Calculated properties

Compound; Symmetry; Case; Functional; Remark; Result
HCOOH(ads) → COOH(ads) + H(ads) on Mo(321) at a CO precoverage of 9.0 nm⁻²; -; A = 1.11 nm²; rev-vdW-DF2; "not checked against measurements; the surface itself rearranges; the layer rearranges into a higher form than its reference, and a lower one may exist; the layer has a lower arrangement that the search missed; the search may have missed a lower arrangement of the layer"; ΔEr (each adsorbed species calculated separately) -0.33 eV
bare α-quartz SiO2(0001), closed by siloxane bridges; -; "etch step (*O)2SiF2 + HF(g) + NH3(g) → (*O)SiF3 + *OH + NH3(g) (HF breaking the Si-O back bond, with NH3 as the proton's relay; once the site has reacted with 2 HF), 1.44 nm² cell"; HSE06-D3(BJ)//r2SCAN+rVV10 with a CCSD(T) cluster correction; "r2SCAN+rVV10 missed its lab check on barriers; a barrierless path may exist; a higher saddle may lie on the way; the saddle covers only a later part of the step"; "ΔE‡ relative to the initial state of the path 0.34 eV; ΔE‡ measured from the separated reactants -0.82 eV"
BF3 on Si0.5Ge0.5(100) with Si–OH and Ge–H on every dimer, arranged on alternate sides of the row; -; associative (non-dissociative) adsorption at 0.82 nm⁻²; r2SCAN+rVV10; one random arrangement of the alloy; "surface deformation energy 0.24 eV; deformation energy of the adsorbate 1.05 eV; adsorbate-slab interaction energy, excluding deformation energies -2.17 eV; nonlocal correlation contribution to the adsorption energy (dispersion) -0.21 eV; change in vibrational zero-point energy (ZPE) due to adsorption 0.02 eV; highest adsorbate harmonic frequency 1255 1/cm"
amorphous In-Ga oxide (In:Ga = 2:1); -; "In atom (with a share of the trapped electrons; neighbours O at 2.15, 2.16, 2.21, 2.29 and 2.50 Å; nearest metal In at 3.01 Å; 2.0 Å from the defect) at an O vacancy (charge 0; the missing O was bonded to 3 In and 1 Ga; nearest metals In at 2.0 Å, In at 2.1 Å, In at 2.1 Å, Ga at 2.3 Å and Ga at 4.0 Å)"; r2SCAN ΔSCF; "not checked against measurements; a learned potential made the glass; it may ionize in a larger cell"; In 3d XPS binding energy shift vs. the mean over In atoms in the defect-free film -0.72 eV
amorphous In-Ga oxide (In:Ga = 1:5); -; "O atom (bonded to 3 Ga; 3.66 Å from the defect) at an O vacancy (charge +2; the missing O was bonded to 1 In and 2 Ga; nearest metals Ga at 2.1 Å, In at 2.3 Å, Ga at 3.1 Å, Ga at 3.5 Å and In at 3.6 Å)"; DFT-r2SCAN; "not checked against measurements; a learned potential made the glass; without the cell's charged background, about 0.2 eV higher per unit of positive charge; with the core hole its sign may differ"; "ΔEB(O 1s, initial state) with respect to the pristine-film O average 0.04 eV; initial-state O 1s core-level binding energy shift relative to the same atom in the defect-free structure 0.39 eV"
non-crystalline Ga-Zn oxide of metal composition Ga:Zn = 1:5; -; "Zn atom (bonded to 4 O; to 5 O without the defect; 2.70 Å from the defect) at an O vacancy holding two H (charge 0; as two H on metals; the missing O was bonded to 1 Ga and 3 Zn; nearest metals Ga at 1.8 Å, Zn at 2.0 Å, Zn at 2.7 Å, Zn at 2.8 Å and Zn at 3.1 Å)"; LAK on r2SCAN geometries; "such values missed their lab check; a learned potential made the glass"; ⁶⁷Zn NMR quadrupolar coupling parameter C_Q 29.0 MHz
first transition state encountered when aqueous F⁻ breaks the Si-O bond of Si(OH)2F-OSi(OH)3 (a cluster representing SiO2); -; "2 further explicit waters, etchant at 1 mol/L, associative path; at this point: Si-F forms"; B3LYP-D4/C-PCM; -; "Si–O distance to the leaving group 1.621 angstrom; imag. freq. (abs. value) 185 1/cm; length of the forming Si–F bond 2.266 angstrom; bond angle between the attacking and departing groups 86 deg"
cubic HfC; No. 225; Co_Hf, element-rich limits at μi = μi(pure element) or where a vacancy formation energy reaches zero, other compounds neglected; RPBE on r2SCAN geometries; not checked against measurements; "solution energy of Co under Hf-rich conditions, relative to bulk Co 4.48 eV; solution energy of Co under C-rich conditions, relative to bulk Co 3.36 eV"
orthorhombic ZrSi2; No. 63; suspended 0.42 nm diameter [100]-oriented nanowire, one 3-atom ZrSi2 unit per period, alternative magnetic configuration with atomic moments totaling 0.45 μB, the largest 0.43 μB; PBEsol on rescaled r2SCAN geometries; "not checked against measurements; another spin state competes"; ballistic Landauer conductance normalised to wire cross-sectional area (axial current, 300 K) 1.22 ×10¹⁵ S/m²
interstitial H in amorphous In-Ge oxide (In:Ge = 5:1); -; 155-atom sample no. 4; HSE06 (relaxed in HSE06); "a learned potential made the glass; not checked against measurements; the RPA puts such levels lower in energy"; "energy below the CB edge at which the formation energies of the most stable +1 site and the most stable -1 site cross (hydride only for charge -1) -1.06 eV; (+1/-1) charge transition level below the conduction band minimum, between the most stable site of each charge state -0.59 eV"
sinoite (Si2N2O); -; Ag_i, in the most stable geometry along its diffusion pathway; DFT-PBEsol; "the supercell may bias an open shell's anisotropy; not checked against measurements"; "lowest principal value of the force dipole tensor at defect charge q = 0 (positive when it dilates the crystal) 6.7 eV; median of the three elastic dipole tensor eigenvalues for the defect with charge 0 (positive when the crystal tends to expand) 7.6 eV; P1 in the 0 charge state (elastic dipole principal values ordered P1 ≥ P2 ≥ P3, positive for dilatation of the crystal) 7.7 eV"
O diffusion along the coincidence interface of Ir(111) with Si-terminated 3C-SiC(111); -; matched at 4:3 surface cells, rotated by 30°, SiC strained by 1.9% and 1.9%; DFT-r2SCAN; "this method missed its lab check; an idealized interface"; segregation energy relative to the most stable site in bulk Ir (negative = favourable) -2.44 eV